Relaxed structures from a DFT study of a free-standing (111) film of 2 cation layers cut from monoclinic (P21/c) Hf0.5Zr0.5O2; Hf and Zr in alternate planes, with 4 × (O replaced by 2 F) on each face per 49 Å² cell

They can include metastable forms, forms that only their symmetry keeps from distorting, and reference structures, such as a clean host or a free molecule. Many lattices were held, and may come from another functional. Learned potentials proposed many of the starting structures, and made any amorphous part.

A film (16 F, 4 Hf, 8 O and 4 Zr atoms), relaxed in r2SCAN+rVV10:
32
Lattice="7.2949 0 0 -3.1298 6.7151 0 0 0 22.1" pbc="T T F"
F 0.79 1.668 7.013
F 2.504 3.479 8.516
Zr 1.063 2.038 8.833
F -0.15 3.761 8.78
F 4.282 5.351 9.11
F 2.028 0.449 9.414
F 1.305 5.886 9.45
F 4.097 2.076 9.555
F 6.664 1.254 9.715
Hf 3.577 4.038 10.321
Hf -0.036 4.739 10.638
Zr 4.893 0.713 10.831
O 1.448 3.245 10.764
O -1.748 3.821 10.886
O 2.842 5.616 11.501
O 0.169 6.569 11.677
O 3.627 2.839 12.145
F 1.117 0.944 12.415
O 5.849 1.287 12.472
O 0.144 4.305 12.649
Zr 1.706 2.907 12.904
O -2.254 5.211 13.016
Zr 5.563 3.244 13.212
Hf 3.348 6.269 13.394
Hf -0.64 6.309 13.658
F 2.606 4.42 14.036
F 0.056 2.485 14.187
F 1.418 6.532 14.151
F 2.589 1.54 14.279
F 0.521 0.071 14.8
F 4.741 2.91 14.881
F -0.568 5.032 15.087
